DFT results

At the DFT-PBEsol level, MnMgO2 in C2/m shows a largest spin moment on one atom of 4.059 μB.

According to DFT-PBEsol, KSr2AsI2 in P-6m2 has a volume of 37.0 Å³/atom.

According to DFT-PBEsol, the (101) surface of Ni2TlS2 in I4/mmm (7.1 Å film) has a surface energy of 0.50 J/m2.

According to DFT-PBEsol, a (10-10)-cut slab of CV2 (about 10 Å thick, with Ta for the outermost V) has a density of states within about 0.2 eV of the Fermi level of 0.742 states/eV per atom, a spin polarisation near the Fermi level of -4.70 % and a largest spin moment on one atom of 0.054 μB.

At the PET-OMat-S (machine-learned potential) level, AlB5As6 in Pm shows a volume of 15.5 Å³/atom.

At the DFT (LDA) level, a two-dimensional crystal of gallium selenide shows an electron affinity of 4.04 eV.

At the DFT-PBEsol level, the neutral Si vacancy (V_Si) (site 1 of 6) in Si2CGe in P3m1 (36-atom cell) shows a density of states within about 0.4 eV of the Fermi level of 0.166 states/eV per atom.

According to EAM (force field), a (11-20) slab of AlCuAg in P3m1 (7.0 Å film) has a surface energy of 1.28 J/m2.

At the DFT-PBE level, a (110) slab of HgSr in Pm-3m (14.2 Å film) shows a work function of 2.85 eV.

At the DFT-r2SCAN level, GaInSeTe in P3m1 shows a mean electron mass of 0.09 m_e.

According to DFT (LDA), a (0001) slab of GaMn3 in P6_3/mmc (6.1 Å film) has a net moment of 0.14 μB/atom.

According to DFT-PBE, a (10-10) slab of TaSiC2 in P6_3mc (8.3 Å film) has a mean distance to the nearest neighbour of 1.918 Å, a distance between the film's outermost nuclei of 7.598 Å and a shortest distance between two atoms of 1.802 Å.